We ran r²SCAN on interstitial H in amorphous InGaZnO4 of low density (4.75 g/cm³) (charge -1, as a hydroxyl whose O is bonded to Ga at 1.94 Å, Zn at 2.07 Å, Zn at 2.44 Å, with the next O 1.81 Å from H) (remark: a learned potential made the glass; this method's wavenumbers just missed their lab check) and found that its harmonic vibrational frequency of the O-H stretch is 3256 cm-1, its O-H bond length is 0.990 angstrom and its QTAIM charge of H is 0.61 e.
We ran r²SCAN on a Mo_i center in m-hafnium oxide (spin magnetic moments of 1 and 2 μB in charge states +3 and +2, respectively, metastable in charge state +2) (remark: a lower electronic state was found; the host also self-traps holes; such values missed their lab check) and found that its full width at half maximum of the emission band at 0 K for hole capture at charge +2 is 0.43 eV.
When the reaction O-H* + MoO2Cl2 → O-MoO2Cl* + HCl at a full inhibitor layer of 1,3-diisopropylimidazol-2-ylidene (bound by IiPr + H* → C9H17N2*; 0.7 per nm²) on amorphous SiO2 film surface with an areal OH density of 4.1/nm² (1.45 nm² periodic slab model) is calculated with ωB97M-V//r2SCAN+rVV10 (remark: not checked against measurements; from a constrained structure, not a true saddle; one patch of a glass that a learned potential made; the slab has a lower form), the saddle-point energy relative to the isolated reactants is -0.67 eV and the activation barrier from the adsorbed state is 1.06 eV.
We ran HSE06 on a W_i center in bixbyite dysprosium oxide (remark: a lower state may be missing; spin-orbit coupling matters here, and is left out; less sure for a partly filled d or f shell; a charge may not be stable; the host's gap may be too narrow; this method missed its lab check) and found that its (5+/4+) CTL above the VBM is 1.82 eV, its (5+/4+) CTL below the CBM is 3.66 eV, its (4+/3+) CTL above the VBM is 1.93 eV and its (4+/3+) CTL below the CBM is 3.55 eV.
We ran ωB97X-D3(BJ) on gaseous Co(O)H (name: hydridooxocobalt) and found that its zero-point energy is 0.176 eV.
When AlN in the flat-layer P6_3/mmc-type hexagonal structure (planarity imposed), 25% of cation sites occupied by Sc (film constrained in plane to the (0001) net of the wurtzite phase, equibiaxial strain -2%, alloy modeled by one Al36Sc12N48 SQS) is calculated with HSE06 on r2SCAN+rVV10 geometries (remark: not checked against measurements), the anion-aligned VBM shift from the wurtzite film is 1.64 eV and the conduction-band edge referenced to that of the wurtzite film, with anion-site alignment is -0.50 eV.
When the gas-phase dissociative ionization e⁻ + MgCpH → MgH + Cp⁺ + 2 e⁻ is calculated with CCSD(T)//ωB97X-D3(BJ) (remark: not checked against measurements), the Eth (thermochemical, 0 K) is 12.14 eV.
When gaseous WH2F (name: fluorodihydridotungsten) is calculated with ωB97M-V//ωB97X-D3(BJ) (remark: not checked against measurements), the IP_vert is 8.71 eV, the adiabatic ionisation potential (AIP) is 8.51 eV, the vertical EA is 0.54 eV, the EA_adiab is 1.00 eV and the VDE of the anion is 1.69 eV.